Computed values

amorphous Ta2O5, N on O's site, mean over sites
functional: r2SCAN
remark: the same calculation in HSE06 failed its lab check; a learned potential made the glass
trap level E$_t$ − E$_v$ (1+/0): 1.51 eV
trap level E$_t$ − E$_v$ (0/1−): 1.23 eV
trap level E$_t$ − E$_v$ (1+/1−): 1.37 eV

a-O$_{66.67}$Ti$_{33.33}$, carbon-on-oxygen substitution, site average
functional: HSE06
remark: this method failed its lab check; a learned potential made the glass
trap level E$_t$ − E$_v$ (0/2−): 3.49 eV
trap depth E$_c$ − E$_t$ (0/2−): 0.75 eV
trap level E$_t$ − E$_v$ (2+/2−): 3.39 eV
trap depth E$_c$ − E$_t$ (2+/2−): 0.85 eV